Simulation summary

At the LAK on r2SCAN geometries level, an O atom (bonded to 3 Ga; 3.28 Å from the defect) at interstitial H (charge +1; as a hydroxyl; nearest metals Ga at 2.3 Å, Zn at 2.3 Å, Ga at 2.7 Å, Ga at 3.0 Å and Ga at 3.6 Å) in amorphous Ga-Zn oxide (Ga:Zn = 5:1) (remark: such values missed their lab check; a learned potential made the glass) shows a nuclear quadrupole coupling constant C_Q of ¹⁷O of 4.98 MHz. At the LAK on r2SCAN geometries level, an O atom (bonded to 4 In; to 4 In and 1 Ga without the defect; 2.57 Å from the defect) at an O vacancy holding two H (charge 0; as two H on metals; the missing O was bonded to 1 In and 2 Ga; nearest metals Ga at 2.0 Å, Ga at 2.1 Å, In at 2.4 Å, In at 2.9 Å and Ga at 3.6 Å) in a-InGaO (In:Ga = 2:1) (remark: such values missed their lab check; a learned potential made the glass) shows a nuclear quadrupole coupling constant C_Q of ¹⁷O of 1.41 MHz. According to HSE06 on r2SCAN geometries, an O atom (bonded to 2 In and 1 Zn; 3.98 Å from the defect) at an O vacancy with one H 3.1 Å away (charge -1; as H on metal; the missing O was bonded to 3 In; the metals nearest to the vacant site are In at 1.5 Å, In at 2.1 Å, In at 2.4 Å, Zn at 2.4 Å and In at 3.6 Å) in a-InZnO (In:Zn = 2:1) (remark: such values missed their lab check; a learned potential made the glass; it may ionize in a larger cell; metals trap two of the electrons, and in HSE06 such forms are almost never as stable as charge +1; includes a lasting rearrangement of the glass) has a nuclear quadrupole coupling constant C_Q of ¹⁷O of -3.94 MHz. According to DFT-r2SCAN, an O atom (neighbours Ga at 1.86 Å (which has 4 O), Zn at 1.96 Å (2 O), Zn at 1.98 Å (5 O); 3.47 Å from the defect) at an O vacancy holding one H (charge -1; as H on metal; the missing O was bonded to 2 Ga and 1 Zn; nearest metals Ga at 1.4 Å, Zn at 1.8 Å, Ga at 2.2 Å, Ga at 3.1 Å and Ga at 3.2 Å) in a-GaZnO (Ga:Zn = 2:1) (remark: such values missed their lab check; a learned potential made the glass; metals trap two of the electrons) has a nuclear quadrupole coupling constant C_Q of ¹⁷O of 4.02 MHz and an EFG asymmetry parameter η of 0.48. According to DFT-r2SCAN, an O atom (bonded to 1 In and 2 Ga; 3.91 Å from the defect) at interstitial H (charge -1; as a hydroxyl; nearest metals Ga at 2.4 Å, In at 2.7 Å, Ga at 2.8 Å, Ga at 3.0 Å and Ga at 3.0 Å) in amorphous In-Ga-Zn oxide (In:Ga:Zn = 3:2:1) (remark: such values missed their lab check; a learned potential made the glass; metals trap two of the electrons, and in HSE06 such forms are almost never as stable as charge +1) has a nuclear quadrupole coupling constant C_Q of ¹⁷O of 2.47 MHz and an EFG asymmetry parameter η of 0.29. According to HSE06 on r2SCAN geometries, an O atom (bonded to 1 In, 1 Ga and 1 Zn; to 1 In, 2 Ga and 1 Zn without the defect; 3.81 Å from the defect) at interstitial H (charge -1; as a hydroxyl; nearest metals Ga at 2.5 Å, Ga at 2.6 Å, In at 2.8 Å, Ga at 2.8 Å and Ga at 3.6 Å) in amorphous oxide with a metal composition of In:Ga:Zn = 1:4:1 (remark: such values missed their lab check; a learned potential made the glass; metals trap two of the electrons, and in HSE06 such forms are almost never as stable as charge +1; the sign means little, as η is near 1) has a nuclear quadrupole coupling constant C_Q of ¹⁷O of -4.80 MHz. According to DFT-r2SCAN, an O atom (neighbours Ga at 1.85 Å (which has 4 O), Ga at 1.91 Å (5 O), In at 2.10 Å (5 O); 3.71 Å from the defect) at an O vacancy holding one H (charge -1; as H on metal; the missing O was bonded to 1 In and 2 Ga; nearest metals Ga at 1.7 Å, In at 1.8 Å, Ga at 2.2 Å, Ga at 3.2 Å and Ga at 3.3 Å) in a-InGaO (In:Ga = 1:5) (remark: such values missed their lab check; a learned potential made the glass; metals trap two of the electrons, and in HSE06 such forms are almost never as stable as charge +1; the sign means little, as η is near 1) has a nuclear quadrupole coupling constant C_Q of ¹⁷O of -3.50 MHz and an EFG asymmetry parameter η of 0.99. At the HSE06 on r2SCAN geometries level, an O atom (bonded to 1 In and 2 Ga; 3.64 Å from the defect) at interstitial H (charge +1; as a hydroxyl; nearest metals Ga at 2.3 Å, In at 2.4 Å, In at 2.6 Å, Ga at 2.7 Å and In at 2.9 Å) in a-InGaO (In:Ga = 1:2) (remark: such values missed their lab check; a learned potential made the glass; the sign means little, as η is near 1) shows a nuclear quadrupole coupling constant C_Q of ¹⁷O of 4.90 MHz. At the LAK on r2SCAN geometries level, an O atom (bonded to 3 In and 1 Zn; 2.72 Å from the defect) at an O vacancy (charge 0; the missing O was bonded to 1 In, 1 Ga and 2 Zn; nearest metals Ga at 1.3 Å, Zn at 1.8 Å, Zn at 1.9 Å, In at 2.4 Å and In at 3.3 Å) in amorphous oxide with a metal composition of In:Ga:Zn = 2:3:1 (remark: such values missed their lab check; a learned potential made the glass; the sign means little, as η is near 1) shows a nuclear quadrupole coupling constant C_Q of ¹⁷O of 1.76 MHz.